Formula; Space group; System; Method; Result; measured
Bi₃As₅O₁₂; No. 1; -; PBE+D3(BJ); "crystal density 6.035 g/cm3; avg. NN distance r_NN 1.851 angstrom; mean bond length between the Bi site and its 3 nearest neighbours 2.157 angstrom"; -
rock-salt cadmium(II) oxide; -; under uniaxial strain of +1.6% in the [110] direction; PBE; "crystal density 7.756 g/cm3; avg. NN distance r_NN 2.377 angstrom; shortest center-to-vertex distance in the O coordination polyhedron 2.377 angstrom; maximum distance from O to its first-shell neighbors 2.405 angstrom; avg. transverse strain ε_T -0.536 %"; unstrained CdO (Fm-3m): density 8.15 g/cm³ (293 K, crystalline)
GaAl₂N₃; No. 6; -; PBEsol; "crystal density 4.258 g/cm3; avg. NN distance r_NN 1.901 angstrom; a 5.405 angstrom; b-axis length 3.126 angstrom; cell parameter along the c axis 7.650 angstrom; conventional unit cell angle β 90.13 degrees"; -
Y₃Sc₂B₃N₈; No. 6; -; PBEsol; "crystal density 3.933 g/cm3; avg. NN distance r_NN 1.789 angstrom; a 6.023 angstrom; b-axis length 3.727 angstrom; cell parameter along the c axis 9.427 angstrom; conventional unit cell angle β 91.01 degrees"; -